- InGaZnO4 (amorphous, low density, 5.53 g/cm³), Zn atom (bonded to 4 O; 3.51 Å from the defect) at interstitial H (charge -1; as H on metal; nearest metals In at 1.9 Å, In at 2.0 Å, Zn at 2.2 Å, Ga at 3.2 Å and Zn at 3.3 Å): HSE06 on r2SCAN geometries (remark: such values missed their lab check; a learned potential made the glass; usually not the lowest form at this charge) ⁶⁷Zn quadrupole coupling constant (C_Q) 14.2 MHz
- SiO2(101) surface (α-cristobalite) bearing 4.9 OH/nm² as single silanols, reaction O-SiH3* + O3 → O-SiH2(OOOH)* (oxidant's insertion; following O-H* + SiH3(NiPr2) → O-SiH3* + HNiPr2; the grafted Si is bonded to one O of the surface), 1.63 nm² supercell: transition-state theory on RPBE//r2SCAN+rVV10 (remark: not checked against measurements; one determinant describes ozone poorly) base-10 logarithm of the per-site rate (s⁻¹, per free site) of barrier crossing from the gas at 1 Torr and 100 °C -3.4, base-10 logarithm of the per-site rate (s⁻¹, per free site) of barrier crossing from the gas at 1 Torr and 200 °C -2.2, base-10 logarithm of the per-site rate (s⁻¹, per free site) of barrier crossing from the gas at 1 Torr and 300 °C -1.4, base-10 logarithm of the per-site rate (s⁻¹, per free site) of barrier crossing from the gas at 1 Torr and 400 °C -0.8
- bare Ru(0001), reaction Si(nPr)Cl3 → SiC3H7* + Cl* + Cl* + Cl* (Si(nPr)Cl3 = trichloro(propyl)silane), 1.01 nm² cell: RPBE//r2SCAN+rVV10 (remark: r2SCAN+rVV10 missed its lab check on barriers) activation barrier from the adsorbed state 0.67 eV, ETS − E(separated reactants) 1.41 eV
- a-HfO2 surface, OH coverage 6.7 nm⁻², etch step HF(g) → F (on 1 Hf) + H (on 1 O) (HF splitting its H-F bond, starting over Hf and O), 1.19 nm² supercell: ωB97M-V//r2SCAN+rVV10 (remark: not checked against measurements; one patch of a glass that a learned potential made) adsorption energy before reaction (negative if bound) -0.79 eV, reaction energy from the separated reactants to the product -1.00 eV
- C in-diffusion at Mo(321) (stepped surface), 1.8 × 10¹⁴ C atoms/cm², migration from the most favorable site no deeper than 2.15 Å to the most favorable one 2.15–4.3 Å deep: rev-vdW-DF2 + harmonic transition-state theory log₁₀(k/s⁻¹) at 200 °C -8.0, log₁₀(k/s⁻¹) at 300 °C -4.3, log₁₀(k/s⁻¹) at 400 °C -1.7